{"compound": "non-crystalline Al–Si–O–N (20.2 at.% Al, 20.2 at.% Si, 36.9 at.% O and 22.6 at.% N)", "method": "r2SCAN+rVV10", "remark": "a learned potential made the glass", "mass density (ρ) [g cm⁻³]": 2.921, "tensile modulus [GPa]": 167, "average cation coordination number": 4.09, "average distance between bonded atoms [angstrom]": 1.754, "formation energy relative to the pure elements [eV/atom]": -2.29}
{"compound": "amorphous Bi56Pb44 oxide", "method": "r²SCAN", "remark": "a learned potential made the glass", "dielectric constant κ (static)": 18.5}
{"compound": "amorphous Ga50Si30W20 oxide", "method": "r2SCAN+rVV10", "remark": "a learned potential made the glass", "average cation coordination number": 4.37, "average distance between bonded atoms [angstrom]": 1.797, "formation energy relative to the pure elements [eV/atom]": -2.30}
{"compound": "non-crystalline Hf–Al–Zr–O–N (26.1 at.% Hf, 7.5 at.% Al, 5.9 at.% Zr, 30.2 at.% O and 30.2 at.% N)", "method": "r2SCAN+rVV10", "remark": "a learned potential made the glass", "mass density (ρ) [g cm⁻³]": 8.442, "tensile modulus [GPa]": 174, "average cation coordination number": 5.63, "average distance between bonded atoms [angstrom]": 2.103, "formation energy relative to the pure elements [eV/atom]": -2.60}
{"compound": "a-NiB (atomic ratio Ni:B = 83:17)", "method": "r²SCAN", "remark": "a learned potential made the glass", "mass density (ρ) [g cm⁻³]": 8.555, "average coordination number Z": 12.0, "average distance between bonded atoms [angstrom]": 2.390, "formation energy relative to the pure elements [eV/atom]": -0.0181}
{"compound": "non-crystalline Al–Si–Y–O (26.8 at.% Al, 8.4 at.% Si, 3.1 at.% Y and 61.7 at.% O)", "method": "HSE", "remark": "a learned potential made the glass", "computed band gap (tail states included) [eV]": 5.24}
{"compound": "non-crystalline Zr–Pb–Ti–O (19.2 at.% Zr, 15.4 at.% Pb, 3.8 at.% Ti and 61.5 at.% O)", "method": "r2SCAN+rVV10", "remark": "a learned potential made the glass", "mass density (ρ) [g cm⁻³]": 6.690, "tensile modulus [GPa]": 72.3, "average cation coordination number": 5.72, "average distance between bonded atoms [angstrom]": 2.226, "formation energy relative to the pure elements [eV/atom]": -2.86}
{"compound": "non-crystalline AgSiS (atomic ratio Ag:Si:S = 16:26:58)", "method": "r2SCAN with HSE06's shift", "remark": "a learned potential made the glass; this method failed a lab check: Tauc gap, between like materials", "computed Tauc-plot optical bandgap [eV]": 2.74}
{"compound": "amorphous Si76B24 oxynitride with 8% N", "method": "r2SCAN with HSE06's shift", "remark": "a learned potential made the glass", "computed Tauc-plot optical bandgap [eV]": 6.87, "index of refraction at 633 nm": 1.485}
{"compound": "non-crystalline Si–La–Ti–B–O (19.5 at.% Si, 10.6 at.% La, 3.5 at.% Ti, 1.8 at.% B and 64.6 at.% O)", "method": "r2SCAN+rVV10", "remark": "a learned potential made the glass", "mass density (ρ) [g cm⁻³]": 3.825, "tensile modulus [GPa]": 73.6, "average cation coordination number": 5.01, "average distance between bonded atoms [angstrom]": 2.028, "formation energy relative to the pure elements [eV/atom]": -3.23}
{"compound": "non-crystalline GeTeSeS (atomic ratio Ge:Te:Se:S = 18:32:18:32)", "method": "r2SCAN with HSE06's shift", "remark": "a learned potential made the glass; this method failed a lab check: Tauc gap, between like materials", "computed Tauc-plot optical bandgap [eV]": 1.06}
{"compound": "a-FeMoSiB (atomic ratio Fe:Mo:Si:B = 75:6:7:12)", "method": "r²SCAN", "remark": "a learned potential made the glass", "mass density (ρ) [g cm⁻³]": 7.424, "average coordination number Z": 12.3, "average distance between bonded atoms [angstrom]": 2.530, "formation energy relative to the pure elements [eV/atom]": 0.0452}
{"compound": "non-crystalline Si–B–O–N (24.4 at.% Si, 13.8 at.% B, 46.3 at.% O and 15.4 at.% N)", "method": "r2SCAN+rVV10", "remark": "a learned potential made the glass", "mass density (ρ) [g cm⁻³]": 2.303, "tensile modulus [GPa]": 81.2, "average cation coordination number": 3.60, "average distance between bonded atoms [angstrom]": 1.584, "formation energy relative to the pure elements [eV/atom]": -2.27}
{"compound": "non-crystalline In26.8Zn16.5O56.7", "method": "r²SCAN", "remark": "a learned potential made the glass", "dielectric constant κ (static)": 13.6}
{"compound": "non-crystalline Zr–Ti–Ba–O (17.1 at.% Zr, 14.7 at.% Ti, 2.4 at.% Ba and 65.9 at.% O)", "method": "r2SCAN with HSE06's shift", "remark": "a learned potential made the glass", "computed Tauc-plot optical bandgap [eV]": 4.32, "index of refraction at 633 nm": 2.240}
{"compound": "non-crystalline Si–Al–O–N (33 at.% Si, 2.1 at.% Al, 56.5 at.% O and 8.4 at.% N)", "method": "r2SCAN with HSE06's shift", "remark": "a learned potential made the glass", "computed Tauc-plot optical bandgap [eV]": 5.89, "index of refraction at 633 nm": 1.544}
{"compound": "amorphous Si66Ti25Sr9 oxide", "method": "r2SCAN with HSE06's shift", "remark": "a learned potential made the glass", "computed Tauc-plot optical bandgap [eV]": 4.79, "index of refraction at 633 nm": 1.675}